compound & symmetry & system & functional & interatomic distance for the most elongated Sn–Sn neighbor pair under 0% tensile strain [Å] & interatomic distance for the most elongated Sn–Sn neighbor pair under 1% tensile strain [Å] & interatomic distance for the most elongated Sn–Sn neighbor pair under 2.5% tensile strain [Å] & interatomic distance for the most elongated Sn–Sn neighbor pair under 3.8% tensile strain [Å] & interatomic distance for the most elongated Sn–Sn neighbor pair under 4.4% tensile strain [Å] & interatomic distance for the most elongated Sn–Sn neighbor pair under 4.7% tensile strain [Å] \\
\hline
tetragonal Sn & I41/amd & β-Sn-type lattice, uniaxial tension in the [100] direction, transverse and shear stresses relaxed & r²SCAN & 3.050 & 3.057 & 3.070 & 3.088 & 3.101 & 3.120 \\